Calculated properties

Q: What does ωB97X-D3(BJ) give for SiH2FI + HF → SiH2F2 + HI (gas-phase protonolysis)?
A: The reaction entropy ΔS_r (298 K, 1 bar) is -5.2 J/(mol K) and the ΣZPE(products) − ΣZPE(reactants) is -4.9 kJ/mol.

Q: What does r²SCAN ΔSCF on r²SCAN+rVV10 geometries give for a Mg atom (bonded to 6 C, and to 2 F of the surface) of intact adsorbed MgCp2 on F-terminated amorphous Al2O3 (7.2 F nm⁻²) (coverage 0.90 per nm²) (remark: its lab check passed, but had no case like this; one small patch, and a learned potential made the glass; the surface is metastable, as it has a lower form; partly dissociated, with a bond stretched by over 18%; its calibration, in a metal, may not carry over; a bond of the surface opens)?
A: The Mg 2p3/2 core-level binding energy (CLBE, from the surface's pre-adsorption vacuum level, aligned to one measured peak) is 57.57 eV.

Q: What does rev-vdW-DF2 on r²SCAN+rVV10 geometries give for one He atom in a-TiSi2O6 (at one cell's lowest site, centred 2.87 Å from the nearest atom of the undisturbed glass, closest contact He to O 3.11 Å) (remark: not checked against measurements; a learned potential made the glass; bonds of the glass change; counted from a lower form of the glass)?
A: The E(host + dissolved gas) − E(host) − E(free gas) is -0.06 eV.

Task: estimate the r²SCAN+rVV10 result for polar orthorhombic (Pca21) HfO2 with Y on 6.25% of the cation sites and H on 3.12% of the anion sites (stress-free, one quasi-random Hf30Y2O62H2 cell, uniform polarization reversal with the polar and spacer layers swapping roles) (remark: not checked against measurements; another path to the same state is lower).
Answer: energy barrier to polarisation reversal, ΔE_b 99.4 meV per formula unit

Q: What does harmonic transition-state theory on r²SCAN+rVV10//rev-vdW-DF2 give for the reaction Ru(C6H6)(chd)* → Ru(C6H6)* + chd* on Ru(0001) precovered with 7.5 CO per nm² (1.59 nm² cell, chd: 1,3-cyclohexadiene) (remark: the same calculation in rev-vdW-DF2 missed its lab check on clean surfaces' barriers; the barrier may be too high, as the path starts above the reactants' lowest state; the path may rise further; only an estimate, as no saddle converged; may be too fast, as any rise to the separated fragments isn't counted)?
A: The decadic logarithm of the forward rate coefficient in s⁻¹ at 200 °C is -9.7, the decadic logarithm of the forward rate coefficient in s⁻¹ at 300 °C is -5.8 and the decadic logarithm of the forward rate coefficient in s⁻¹ at 400 °C is -3.0.

Q: What does rev-vdW-DF2 give for an ordered monolayer of the carboxylic acid C7H6O2 (R-COOH → RCOO* + ½ H2, R = phenyl) on Rh(111) (clean surface) (3.22 molecules per nm², 1 per cell) (remark: this kind of calculation missed its lab check; such changes were mostly too negative)?
A: The work function change upon coating is -1.58 eV.

Task: estimate the HSE06 result for a complex of strontium incorporated on the hafnium sublattice and fluorine incorporated on the oxygen sublattice in monoclinic HfO2 (P2_1/c, No. 14) (charge 0, spin 1/2, on the O site with 3 Hf at a mean 2.08 Å, about C1 symmetry, nucleus: Sr with 1 F at 2.30 Å and 6 O at 2.31 to 2.47 Å, part of the defect, 2.37 Å from the atom with the most spin) (remark: this charge is never the stable one; the isotropic part lacks core polarization).
Answer: strontium-87 hyperfine tensor eigenvalue closest to zero -12.0 MHz, principal HFCC A(⁸⁷Sr), intermediate in magnitude -12.0 MHz and ⁸⁷Sr principal hyperfine coupling constant of largest magnitude -28.8 MHz

Q: What does r2SCAN give for interstitial S in Ti5Si3 (P63/mcm) (most stable site, S next to 6 Ti, S taken from H2S with release of H2) (remark: not checked against measurements)?
A: The solution energy without ZPE correction is -2.92 eV and the E_sol (with ZPE) is -2.99 eV.

Task: estimate the r²SCAN ΔSCF on r²SCAN+rVV10 geometries result for an O atom (in OH; bonded to H, and to 2 La of the surface; accepting an H bond from O) of reacted H2O2 (split into 2 × OH (on La)) on clean hexagonal La2O3(0001) (coverage 0.83 per nm²) (remark: its lab check passed, but had no case like this; the substrate's O line converged slowly; other products may be lower; a little less sure, as it converged slowly).
Answer: ΔBE(O 1s) vs. the substrate peak 2.01 eV and screening component of the substrate-referenced oxygen 1s binding-energy shift 1.48 eV

Q: What does r²SCAN+rVV10 give for Y- and V-codoped o-ZrO2 (Pca2₁), Y at 6.25% and V at 6.25% of the cation sublattice (stress-free, one quasi-random Zr28Y2V2O64 cell, uniform polarization reversal with the polar and spacer layers swapping roles)?
A: The volume per cation at the transition state is 34.28 Å³ and the calculated band gap (at the transition state) is 2.35 eV.

Q: What does rev-vdW-DF2 give for CH2(ads) on Mo(110) with an initial EtCp coverage of 2.3 per nm² (1.75 nm² cell)?
A: The shortest C-Mo distance (adsorbate C, surface Mo) is 2.17 Å, the shortest H-Mo distance (adsorbate H, surface Mo) is 1.97 Å and the d_max(C-H) within the adsorbate is 1.17 Å.

Task: estimate the PBEsol result for the band of the bend of SiH bonded to three Si (4 modes per cell) beside the reacting site before the step SiH3CH3(g) → SiH3* + CH3* (at two bonded surface atoms (bare Si and bare Si)) on (110)-oriented silicon with hydrogen surface termination outside the reaction site (1.3 nm² cell).
Answer: ω_harm (intensity-weighted mean) 591 cm⁻¹

Q: What does r2SCAN give for Ti_i in a-SiN:H ([H] = 20 at.%) (charge +1, Fermi level at mid-gap, mean over cells' lowest sites) (remark: not checked against measurements; the glass is a bond-switching model)?
A: The solution energy with respect to elemental bulk Ti is -0.53 eV and the dissolution energy with respect to a free Ti atom is -5.18 eV.

Task: estimate the ωB97M-V/SMD//B3LYP-D4 result for H3PO4-induced Ga–O bond scission in Ga(OH)2(H2O)-OSi(OH)3 (a cluster representing gallium silicate) in water (3 further explicit waters, etchant at 1 mol/L, a path on which the metal first binds the new group) (remark: this method missed its lab check; in ωB97M-V/SMD it lies below a neighboring minimum, so is no barrier from that side; includes the metal's uptake of water; the metal may hold too few waters; forms with a further bridge, which can be much lower, were left out).
Answer: free energy of TS1 (Ga–O formation with H transfer) relative to the isolated reactants at 25 °C -0.7 kJ/mol and Gibbs energy ΔG of transition state 3 (hydrogen transfer step) with respect to infinitely separated reactants at 25 °C -32.8 kJ/mol

Task: estimate the harmonic transition-state theory on r²SCAN+rVV10//rev-vdW-DF2 result for the reaction SiH2I2* → SiH2I* + I* on Si-terminated tetragonal MoSi2(112) precovered with 2.4 (CH3)3CN per nm² (1.65 nm² cell) (remark: the same calculation in rev-vdW-DF2 missed its lab check on clean surfaces' barriers).
Answer: decadic logarithm of the forward rate coefficient in s⁻¹ at 200 °C 7.9, decadic logarithm of the forward rate coefficient in s⁻¹ at 300 °C 8.6, decadic logarithm of the forward rate coefficient in s⁻¹ at 400 °C 9.2 and log10(k_rev/s⁻¹) at 300 °C, per site at unit coverages -1.7

Q: What does CCSD(T)//ωB97X-D3(BJ) give for electron-impact ion-pair formation from gas-phase LaCl3(CO) producing LaCl3⁻ and CO⁺ (remark: not checked against measurements)?
A: The reaction threshold energy from thermochemistry at 0 K is 12.98 eV.

Q: What does RPBE//r²SCAN+rVV10 give for the reaction N-H* + HfBr4 → N-HfBr3* + HBr (first ligand exchange) on NH2/NH-terminated β-Si3N4(0001) (6.0 NH2 nm⁻², 6.0 NH nm⁻²) (1.50 nm² cell) (remark: r2SCAN+rVV10 missed its lab check on barriers; a lower path may exist; the path ends above the lowest product, and the step's own rise may be far lower)?
A: The overall kinetic barrier for reaction and desorption (largest cumulative climb between any state and a later one) is 1.13 eV.

Q: What does HSE06 give for a complex of sulfur incorporated on the oxygen sublattice and iron incorporated on the gallium sublattice in β-Ga2O3 (C2/m, No. 12) (charge +2, spin 5/2, on the O site with 3 Ga at a mean 1.91 Å and the Ga site with 6 O at a mean 2.00 Å, about C1 symmetry, nucleus: Fe with 5 O at 1.94 to 2.10 Å and 1 S at 2.63 Å, part of the defect and with the most spin)?
A: The net spin within the atom's Voronoi cell is 4.256 electrons, the s-orbital spin population in the atom's PAW sphere is 0.014 electrons, the p-orbital spin population in the atom's PAW sphere is 0.026 electrons and the d-orbital spin population in the atom's PAW sphere is 4.171 electrons.

Task: estimate the r2SCAN result for a complex of a zinc monovacancy and nitrogen incorporated on the oxygen sublattice in B4 ZnO (charge -2, Cs symmetry, atom: the defect's N, with 3 Zn as neighbours).
Answer: highest single-atom vibrational wavenumber with all other atoms frozen 623 cm⁻¹, middle principal Einstein frequency of the atom with the rest of the lattice held fixed 606 cm⁻¹ and Einstein wavenumber along the softest principal axis (all other atoms fixed) 303 cm⁻¹

Q: What does CCSD(T)//ωB97X-D3(BJ) give for gaseous BCl3(NMe3) (name: trichloro(trimethylamine)boron) (remark: not checked against measurements)?
A: The first vertical ionization energy is 10.28 eV and the AIE (cation is a loosely bound fragment complex) is 8.99 eV.

Task: estimate the HSE06 result for a V_O–S pair near the orthorhombic Hf0.5Zr0.5O2(100)/amorphous SiO2 heterointerface (0.3 Å into the orthorhombic Hf0.5Zr0.5O2 from interface 1) (remark: one site in one model; the defect moves or rebonds away from this site; its depth differs with its charge).
Answer: net spin moment, q = +4 0.00 μ_B, shortest interatomic distance from the S atom to a bonded neighbour, O, charge state +4 1.553 Å and IAO charge on the sulfur atom (q = +4) 0.94 e

Q: What does rev-vdW-DF2 give for the band of the antisymmetric C-H stretch of CH3 bonded to N (the 2nd highest in wavenumber of 3 such; 12 modes per cell) at the reacting site after the step Hf(NMe2)4 → Hf(NMe2)3* + NMe2* on uncovered GaN(10-10) (1.0 nm² cell) (remark: the product may have lower forms)?
A: The ω_harm (intensity-weighted mean) is 2924 cm⁻¹.

Q: What does r2SCAN give for one excess Zr atom in orthorhombic zirconium silicide ZrSi (Cmcm, No. 63) (having taken the site of one Si, which it pushed off)?
A: The relaxation volume V_rel calculated with a supercell of 192 lattice sites is 34.5 Å³, the shortest defect–Si distance is 2.49 Å and the Bader charge of the Zr defect atom is 0.65 e.

Q: What does RPBE + harmonic transition-state theory on rescaled r²SCAN geometries and vibrations give for boron interstitial migration in hexagonal tantalum nitride TaN (P-62m, No. 189) (at rest B takes a site of N and pushes that atom out, in the fastest direction, along [001]) (remark: not checked against measurements; one saddle of the network is mostly a move of host atoms, with an assumed prefactor; most of the impurity would be trapped at vacancies, so a measured diffusivity would be lower)?
A: The log10 of the diffusion coefficient in m²/s at 100 °C is -47.7, the log10 of the diffusion coefficient in m²/s at 400 °C is -29.2, the log10 of the diffusion coefficient in m²/s at 800 °C is -20.7, the diffusion activation energy Q (from the slope of the Arrhenius plot at 400 °C) is 3.07 eV and the log10 D_0 (D_0 in m²/s, T = 400 °C) is -6.2.

Q: What does HSE06 on r²SCAN geometries give for an In atom (bonded to 5 O at 2.10 to 2.25 Å) in amorphous InGaZnO_x (In/Ga/Zn molar ratio 3/2/1) (defect-free, quenched sample 7) (remark: such values missed their lab check, which had only other elements; a learned potential made the glass)?
A: The ¹¹⁵In quadrupole coupling C_Q (eQV_zz/h) is 259 MHz.

Q: What does LDA on r²SCAN+rVV10 geometries give for a short-circuited Rh(111)/Hf0.5Zr0.5O2(111)/Rh(111) capacitor with the film in the ferroelectric Pca2_1 phase (6 cation planes thick, ordered alloy, fcc Rh strained to fit the film, abrupt single-domain model, polarization counted from cubic fluorite, with 1/2 H added for each outermost cation at its top interface, polarized away from the top interface) (remark: the same calculation in HSE06 missed its lab check)?
A: The E_C − E_F at the interface that the polarisation points away from is 1.83 eV, the Schottky barrier for electrons Φ_Bn (P toward the contact) is 1.85 eV, the hole SBH at the interface on the tail side of the polarization vector is 2.13 eV and the hole Schottky barrier height with polarization pointing toward the interface is 2.11 eV.

Q: What does r²SCAN+rVV10 give for the band of the Si-H stretch of SiH bonded to three Si (one mode per cell) at the reacting site after the step PH3(g) → PH2* + H* (at the two atoms of one dimer (bare Si and bare Si)) on clean Si0.75Ge0.25(001)(2×1) (2.4 nm² cell) (remark: the product may have lower forms)?
A: The harm. freq. is 2163 cm⁻¹, the Morse-corrected vibrational frequency is 2083 cm⁻¹ and the ω_harm (D in place of H) is 1556 cm⁻¹.

Task: estimate the HSE06-D3(BJ)//r²SCAN+rVV10 result for the reaction PH3(g) → PH2* + H* (dissociative adsorption; PH2 goes to the In rest atom and H to the In adatom) at an adatom and the nearest rest atom (bare In and bare In) on clean InN(0001)-2×2 with In adatoms (1.30 nm² cell) (remark: r2SCAN+rVV10 missed its lab check on barriers; its electronic state is in doubt).
Answer: ΔE‡ measured from the infinitely separated reactants -0.38 eV and E_a,rev 1.12 eV

Task: estimate the RPBE//rev-vdW-DF2 result for the reaction Si3H8* → SiH3SiHSiH3* + H* on Si-terminated MnP-type RhSi(011) (axes b < a < c) precovered with 4.4 CH2CHCH2 per nm² (1.58 nm² cell) (remark: the saddle has no imaginary mode on a rigid slab; the barrier may be too low, as DFT didn't follow the whole path).
Answer: TS energy vs. gas-phase reactant 2.71 eV

Task: estimate the r2SCAN result for Pd at the coincidence interface of Ru(0001) with N-terminated TiN(111) (most stable site, one solute atom per 1.01 nm², matched at 16:13 surface cells, rotated by 13.9°, TiN strained by 0.3% and 0.3%) (remark: an idealized interface, with no sites tried inside the TiN).
Answer: shortest Pd-N distance from the solute 2.36 Å, shortest Pd-Ru distance from the solute 2.62 Å, shortest Pd-Ti distance from the solute 2.98 Å, Bader charge of the Pd solute -0.01 e, Hirshfeld magnetic moment of the Pd solute 0.00 μ_B and Pd solute Voronoi volume 13.3 Å³

Q: What does DD-RSH-CAM give for manganese incorporated on the zinc sublattice in orthorhombic magnesium zinc oxide MgZnO2 (Pmc2_1, No. 26) (an ordered alloy) (remark: this method missed its lab check on levels)?
A: The PL band width W(300 K) for electron capture by the +1 state is 0.90 eV.

Q: What does optB88-vdW//rev-vdW-DF2 give for CO adsorbed on the Ir (100) facet (remark: the same calculation in rev-vdW-DF2 missed its lab check)?
A: The energy of adsorption (negative = exothermic) is -2.20 eV and the formation energy w.r.t. CH4(g) + H2O(g) + H2(g) is 0.43 eV.